{"compound": "Co₅NiP₃", "space_group": "Amm2", "method": "DFT (PBE)", "DOS within ~0.4 eV of EF [states/eV per atom]": 0.888, "spin polarization near the Fermi level [%]": -51.25, "largest local spin magnetic moment μ_spin [μB]": 0.741, "Ni₂P–Co₂P mixing energy (P-62m endmembers as reference) [meV/atom]": -1.418}
{"compound": "Al₄GaAsSb₄", "space_group": "Cm", "method": "PET-OMAD-S (machine-learned potential)", "formation energy per atom [eV per atom]": -0.16}
{"compound": "Ti₃Hf₂C₂N₃", "space_group": "R3m", "method": "DFT (PBEsol)", "DOS within ~0.4 eV of EF [states/eV per atom]": 0.305}
{"compound": "rock salt HfN", "system": "(110) surface, film 4.8 angstroms in thickness", "method": "DFT (PBE)", "vacuum work function [eV]": 3.58, "measured": "HfN (Fm-3m): work function = 3.7 eV"}